Within LAK, Fe2Mn (I4/mmm) (-1.5% uniaxial strain along [110]) (remark: doubtful) is found to have an energy relative to the unstrained cell of -0.460 meV/atom and a uniaxial stress, positive in tension of 0.866 GPa. Within WC, In2Ga2As3Sb (R3m) (-1.5% uniaxial strain along [0001]) is found to have an energy relative to the unstrained cell of 1.985 meV/atom and a uniaxial stress, positive in tension of -1.468 GPa. A two-dimensional (2D) nanosheet of In3GaSe3S (+1.5% biaxial strain in its plane) was studied in PET-OMAD-S (machine-learned potential), where its energy relative to the unstrained cell equals 3.300 meV/atom and its mean in-plane stress, positive in tension equals 1.032 N/m. Ba2PbHf3O9 (P4/mmm) (-1.5% biaxial strain in the (110) plane) was studied in PET-OMat-S (machine-learned potential), where its energy relative to the unstrained cell equals 6.693 meV/atom and its mean in-plane stress, positive in tension equals -5.018 GPa. alpha-quartz SiO2 (P3221) (-2.4% biaxial strain in the (0001) plane) was studied in GGA-PBEsol, where its energy relative to the unstrained cell equals 4.678 meV/atom and its mean in-plane stress, positive in tension equals -2.070 GPa. Within PET-OMat-S (machine-learned potential), InAlN2 (P3m1) (-1% biaxial strain in the (0001) plane) is found to have an energy relative to the unstrained cell of 2.588 meV/atom and a mean in-plane stress, positive in tension of -3.177 GPa. Within Tersoff (force field), Ge3Si5 (Pmm2) (+4.5% biaxial strain in the (001) plane) is found to have an energy relative to the unstrained cell of 36.65 meV/atom and a mean in-plane stress, positive in tension of 5.930 GPa. hexagonal GeSb4Te7 (P-3m1) (-0.5% biaxial strain in the (0001) plane) was studied in rev-vdW-DF2, where its energy relative to the unstrained cell equals 0.354 meV/atom and its mean in-plane stress, positive in tension equals -0.360 GPa. Within PET-OMAD-S (machine-learned potential), InGa2Al2As5 (Cm) (-1% biaxial strain in the (001) plane) is found to have an energy relative to the unstrained cell of 1.583 meV/atom and a mean in-plane stress, positive in tension of -1.085 GPa. CaCo2Zn9 (P6/mmm) (-3.6% biaxial strain in the (0001) plane, other dimensions held) was studied in GGA-PBEsol, where its energy relative to the unstrained cell equals 34.38 meV/atom and its mean in-plane stress, positive in tension equals -11.03 GPa. hexagonal CsCdBr3 (+1% uniaxial strain along [0001], other dimensions held) was studied in GGA-PBEsol, where its energy relative to the unstrained cell equals 0.195 meV/atom and its uniaxial stress, positive in tension equals 0.308 GPa. Pt6ZnSn (P4/mmm) (+1.2% uniaxial strain along [001]) was studied in PET-OMat-S (machine-learned potential), where its energy relative to the unstrained cell equals 0.636 meV/atom and its uniaxial stress, positive in tension equals 1.107 GPa. Within PBE+D3(BJ), Bi2Se3 (Pnma) (-1.6% biaxial strain in the (010) plane) is found to have an energy relative to the unstrained cell of 2.895 meV/atom and a mean in-plane stress, positive in tension of -1.084 GPa. Within PET-OMAD-S (machine-learned potential), GaAl4Sb5 (Imm2) (-2.25% biaxial strain in the (010) plane) is found to have an energy relative to the unstrained cell of 9.710 meV/atom and a mean in-plane stress, positive in tension of -2.399 GPa. Within PET-MAD-S 1.6+D3(BJ) (machine-learned potential), a sheet of TiSnTeSSe2 (+1% biaxial strain in its plane) is found to have an energy relative to the unstrained cell of 1.768 meV/atom and a mean in-plane stress, positive in tension of 0.694 N/m. LaScSi2O7 (C2) (-3% biaxial strain in the (001) plane, other dimensions held) was studied in GGA-PBE (remark: doubtful), where its energy relative to the unstrained cell equals 24.92 meV/atom.